Computed values

cubic BAs (F-43m), Cu on B's site, charge -2, no free-carrier scattering, 1e20 defects/cm³ by PBEsol (partly with r2SCAN force constants) + T-matrix and Boltzmann transport (remark: the same calculation in r2SCAN missed its lab check on dopants that give free carriers) => κ_lat at 300 K with boundary scattering (L = 20 nm) 17.8 W/(m·K), κ_lat at 300 K with boundary scattering (L = 100 nm) 45.4 W/(m·K), κ_lat at 300 K with boundary scattering (L = 1000 nm) 85.3 W/(m·K)
4H-SiC, substitutional Mg on the C site (Mg_C), 4H polytype, quasi-cubic (k) C site, charge +2, 2 unpaired electrons, Mg relaxed off the site, no free-carrier scattering, 1e20 defects/cm³, averaged over directions by r2SCAN + T-matrix and Boltzmann transport (remark: this method missed its lab check on dopants that give free carriers; leaves out scattering by the defect's spin or reorientation; may not be converged in the phonon mesh) => LTC at 300 K with the defect modelled solely by its mass difference ΔM 390 W/(m·K)
rocksalt MgO, interstitial P (P_i), charge +3, no free-carrier scattering, 1e20 defects/cm³ by PBEsol (partly with r2SCAN force constants) + T-matrix and Boltzmann transport (remark: the same calculation in r2SCAN missed its lab check on dopants that give free carriers; the defect's scattering is probably a little low) => lattice thermal conductivity at 300 K with defect scattering from force-constant changes only (defect mass neglected) 30.6 W/(m·K)
α-Al2O3 (R-3c), substitutional Co on the Al site (Co_Al), neutral, averaged over directions by HSE06 (partly with r2SCAN force constants) + T-matrix and Boltzmann transport (remark: the same calculation in r2SCAN missed its lab check) => phononic thermal conductivity at 300 K with 1 × 10¹⁷ defects per cubic centimeter 37.3 W/(m·K), phonon thermal conductivity at 300 K and a defect density of 1 × 10¹⁸ cm⁻³ 37.3 W/(m·K), phononic thermal conductivity at 300 K with 1 × 10¹⁹ defects per cubic centimetre 37.1 W/(m·K), phonon thermal conductivity at 300 K and a defect density of 1 × 10²⁰ cm⁻³ 35.0 W/(m·K), lattice thermal conductivity (LTC) with 1 × 10^21 defects/cm^3 at T = 300 K 25.6 W/(m·K)
rhombohedral ZnInGaO4 (R3m), substitutional Sn on the Zn site (Sn_Zn), ordered model, charge +2, no free-carrier scattering, averaged over directions by r2SCAN + T-matrix and Boltzmann transport (remark: this method missed its lab check on dopants that give free carriers; the defect's scattering is probably a little low; the real, disordered material conducts heat much less well) => phononic thermal conductivity at 300 K with 1 × 10¹⁷ defects per cubic centimeter 24.8 W/(m·K), phonon thermal conductivity at 300 K and a defect density of 1 × 10¹⁸ cm⁻³ 24.7 W/(m·K), phononic thermal conductivity at 300 K with 1 × 10¹⁹ defects per cubic centimetre 24.3 W/(m·K), phonon thermal conductivity at 300 K and a defect density of 1 × 10²⁰ cm⁻³ 21.6 W/(m·K), lattice thermal conductivity (LTC) with 1 × 10^21 defects/cm^3 at T = 300 K 13.8 W/(m·K)
diamond-cubic Ge, substitutional O atom (O_Ge), charge -1, 1 unpaired electron, O relaxed off the site, like an interstitial beside a vacancy, no free-carrier scattering by r2SCAN + T-matrix and Boltzmann transport (remark: this method missed its lab check on dopants that give free carriers; leaves out scattering by the defect's spin or reorientation; rough, as an atom is too loosely held to be harmonic) => phononic thermal conductivity at 300 K with 1 × 10¹⁷ defects per cubic centimeter 60.1 W/(m·K), phonon thermal conductivity at 300 K and a defect density of 1 × 10¹⁸ cm⁻³ 57.7 W/(m·K), phononic thermal conductivity at 300 K with 1 × 10¹⁹ defects per cubic centimetre 45.9 W/(m·K), phonon thermal conductivity at 300 K and a defect density of 1 × 10²⁰ cm⁻³ 22.3 W/(m·K)
beta-Si3N4 (P63/m), substitutional P on the N site (P_N), 6h N site, charge +1, 1 unpaired electron, no free-carrier scattering, 1e20 defects/cm³, averaged over directions by PBEsol (partly with r2SCAN force constants) + T-matrix and Boltzmann transport (remark: the same calculation in r2SCAN missed its lab check on dopants that give free carriers; the defect's scattering is probably a little low; leaves out scattering by the defect's spin or reorientation; this method makes the pure crystal's conductivity far too high; rough, as an atom is too loosely held to be harmonic) => κ_lat at 300 K with boundary scattering (L = 20 nm) 16.7 W/(m·K), κ_lat at 300 K with boundary scattering (L = 100 nm) 30.1 W/(m·K), κ_lat at 300 K with boundary scattering (L = 1000 nm) 44.7 W/(m·K)
wurtzite AlN (P63mc), Hf on Al's site, charge +1, no free-carrier scattering, 1e20 defects/cm³, averaged over directions by r2SCAN + T-matrix and Boltzmann transport (remark: this method missed its lab check on dopants that give free carriers; the defect's scattering is probably a little low) => κ_lat at 300 K with boundary scattering (L = 20 nm) 28.9 W/(m·K), κ_lat at 300 K with boundary scattering (L = 100 nm) 57.8 W/(m·K), κ_lat at 300 K with boundary scattering (L = 1000 nm) 82.8 W/(m·K)
zincblende GeSi, substitutional B on the Si site (B_Si), ordered model, charge -1, no free-carrier scattering, 1e20 defects/cm³ by r2SCAN + T-matrix and Boltzmann transport (remark: this method missed its lab check on dopants that give free carriers; the real, disordered material conducts heat much less well) => κ_lat at 300 K with boundary scattering (L = 20 nm) 9.21 W/(m·K), κ_lat at 300 K with boundary scattering (L = 100 nm) 23.0 W/(m·K), κ_lat at 300 K with boundary scattering (L = 1000 nm) 54.6 W/(m·K)
β-Ga2O3 (C2/m), W on Ga's site, octahedral Ga site, charge +3, no free-carrier scattering, 1e20 defects/cm³, averaged over directions by r2SCAN + T-matrix and Boltzmann transport (remark: this method missed its lab check on dopants that give free carriers; the change in the bonds probably reaches beyond the atoms calculated) => LTC at 300 K with the defect modelled solely by its mass difference ΔM 15.8 W/(m·K)
cubic GaSb, substitutional Mg on the Ga site (Mg_Ga), charge -1, no free-carrier scattering, 1e20 defects/cm³ by HSE06 (partly with r2SCAN force constants) + T-matrix and Boltzmann transport (remark: the same calculation in r2SCAN missed its lab check on dopants that give free carriers; the defect's scattering is probably a little low) => κL (300 K, defect IFC perturbation only) 24.5 W/(m·K)
cubic C (Fd-3m), substitutional Pt atom (Pt_C), charge +1, 1 unpaired electron, no free-carrier scattering by r2SCAN + T-matrix and Boltzmann transport (remark: this method missed its lab check on dopants that give free carriers; leaves out scattering by the defect's spin or reorientation; rough, as its electronic state depends on the k-points; the force constants are rough) => phononic thermal conductivity at 300 K with 1 × 10¹⁷ defects per cubic centimeter 2300 W/(m·K), phonon thermal conductivity at 300 K and a defect density of 1 × 10¹⁸ cm⁻³ 2070 W/(m·K), phononic thermal conductivity at 300 K with 1 × 10¹⁹ defects per cubic centimetre 1260 W/(m·K), phonon thermal conductivity at 300 K and a defect density of 1 × 10²⁰ cm⁻³ 352 W/(m·K)